DFT results

Formula	Method	Result
Ti2N(111) with a Zr(0001) overlayer	r2SCAN+rVV10	reversible work per unit area to separate the interface into two free surfaces 3.57 J m-2; min(W_sep, 2γ_metal) 3.57 J m-2; wetting angle θ 33.6 deg; equilibrium interface separation d_eq 1.19 angstrom
P21/c GeS2(001) on Fm-3m Li2O(111)	r2SCAN+rVV10	work per unit area to separate the interface into two free surfaces 0.262 J m-2; minimum interfacial distance 2.51 angstrom; dipole potential step across the interface 0.391 eV